## cubic Hf3Al (Pm-3n, no. 223)
DFT (LDA) results
enthalpy of formation: -0.17 eV per atom

## tetragonal ordered W1.5Mo1.5Ni (P4mm, no. 99)
MS-PBEl results
remark: doubtful: it includes the strain energy of another functional's geometry
enthalpy of formation: 0.16 eV per atom

## rhombohedral Hf4Co2Cu (R-3m, no. 166)
r2SCAN+rVV10 results
remark: doubtful: it includes the strain energy of another functional's geometry
enthalpy of formation: -0.12 eV per atom

## Mn8Ge (I4/mmm)
SevenNet-0 (machine-learned potential) results
enthalpy of formation: -0.01 eV per atom

## orthorhombic SrAuO2 (Cmmm, no. 65)
DFT-HSE06 results
remark: doubtful: it includes the strain energy of another functional's geometry
enthalpy of formation: -1.42 eV per atom

## tetragonal WFeIr2 (P4/mmm, no. 123)
DFT-PBEsol results
enthalpy of formation: -0.23 eV per atom

## cubic Ca6Zn2N (Fm-3m, no. 225)
PET-OMat-S (machine-learned potential) results
enthalpy of formation: -0.35 eV per atom

## ilmenite NiTiO3 (R-3)
DFT-r2SCAN results
remark: not the ground state
enthalpy of formation: -2.48 eV per atom
observed: formation enthalpy = -1202.4 kJ/mol (298 K)

## Ni4CrSe8 (F-43m)
DFT-r2SCAN results
remark: not the ground state; doubtful: the cells may be in different spin or electronic states, so their differences needn't come from the stated change
enthalpy of formation: -0.34 eV per atom

## tetragonal CsNbO3 (P4mm, no. 99)
SevenNet-l3i5 (machine-learned potential) results
enthalpy of formation: -2.39 eV per atom

## orthorhombic Pb2CdSnS4 (Pmm2, no. 25)
SCAN results
enthalpy of formation: -0.54 eV per atom

## orthorhombic GePbMg2O4 (Pmm2, no. 25)
rev-vdW-DF2 results
enthalpy of formation: -1.80 eV per atom

## TaW4MoC6 (P3m1)
DFT-r2SCAN results
enthalpy of formation: 0.34 eV per atom

## tetragonal YRh2GaSi (P4/nmm, no. 129)
DFT-HSE06 results
enthalpy of formation: -1.18 eV per atom

## tetragonal MoPt2Cd (P4/mmm, no. 123)
DFT-r2SCAN results
enthalpy of formation: -0.37 eV per atom

## AuZrP2 (P4/nmm)
MS-B86bl results
enthalpy of formation: -0.58 eV per atom

## Ni3O (P6322)
DFT-PBEsol results
enthalpy of formation: -0.05 eV per atom

## orthorhombic BaHfSe3 (Amm2, no. 38)
DFT (LDA) results
enthalpy of formation: -1.59 eV per atom

## Mg2CdZn4O7 (R3m)
DFT-PBEsol results
enthalpy of formation: -1.74 eV per atom

## hexagonal MgZnSn (P63/mmc, no. 194)
r2SCAN+SOC results
enthalpy of formation: 0.00 eV per atom

## tetragonal ordered Ba0.8Ca0.2O (I4/m, no. 87)
DFT (LDA) results
remark: doubtful: it includes the strain energy of another functional's geometry
enthalpy of formation: -2.82 eV per atom

## rhombohedral Fe2Pt3Ni2 (R3m, no. 160)
MACE-MPA-0 (machine-learned potential) results
enthalpy of formation: -0.05 eV per atom

## tetragonal Mg2CdTe3 (I4/mmm, no. 139)
DFT (LDA) results
remark: doubtful: it includes the strain energy of another functional's geometry
enthalpy of formation: -0.62 eV per atom

## rhombohedral YHgSTe (R-3m, no. 166)
rev-vdW-DF2 results
enthalpy of formation: -1.12 eV per atom